Crystal; Case; Functional; Minimum direct gap minus fundamental gap from G0W0 on top of r2SCAN [eV]
wurtz-stannite Li₂CdSiS₄; start: r²SCAN; G0W0 from r2SCAN; 0.05
LuAP (LuAP); start: r²SCAN; G0W0 from r2SCAN; 0.00